According to r2SCAN, an O atom (bonded to 1 In, 1 Ga and 1 Zn; 3.60 Å from the defect) at interstitial H (charge +1; as a hydroxyl; nearest metals Zn at 2.4 Å, In at 2.6 Å, In at 2.9 Å, In at 3.1 Å and Ga at 3.2 Å) in reduced-density amorphous InGaZnO4 (ρ = 5.24 g cm⁻³) (remark: such values missed their lab check; a learned potential made the glass) has a quadrupole coupling C_Q of ¹⁷O of 5.01 MHz and a field-gradient asymmetry η of 0.43.